DFT results

orthorhombic MgMo2O5 (space group Cmcm)
functional: r2SCAN+U
maximum atomic magnetic moment μ_max: 1.01 Bohr magnetons
magnetization: 0.00 T
magnetic energy difference ΔE = E_other − EFM (lowest-energy other order): -34 meV per magnetic atom

rhombohedral Li2SrIn2Ge2 (space group R-3m)
functional: r²SCAN
magnetic moment per atom: 0.0 μ_B/atom

YSbO3 (space group Pnma)
functional: r²SCAN
compression modulus: 111 GPa

cubic Cs3Fe3Os4O16 (space group P-43m), transition: Curie
functional: r2SCAN+U fit to orders
Curie temperature TC in the mean-field approximation (energy-mapping method): 1246 K
θCW (fit to energies of magnetic configurations): -1498 K
spin-wave bandwidth from exchange constants fitted to magnetic orderings: 179 meV
spin-wave stiffness D from energy mapping: 2397 meV Å²